First-principles data

1. a-InGaZnO₄ (cooling rate 270 K/ps), In atom (bonded to 6 O; 3.34 Å from the defect) at an O vacancy (charge 0; the missing O was bonded to 1 In and 2 Ga; nearest metals Ga at 1.4 Å, Ga at 1.5 Å, In at 2.3 Å, In at 3.3 Å and In at 3.7 Å): DFT-r2SCAN (remark: not checked against measurements; a learned potential made the glass; includes a lasting rearrangement of the glass; with the core hole its sign may differ) initial-state In 1s core-level shift (CLS) from the mean In binding energy in the defect-free film -0.33 eV, initial-state contribution to the In 1s binding energy shift, referenced to the same atom with no defect present -0.05 eV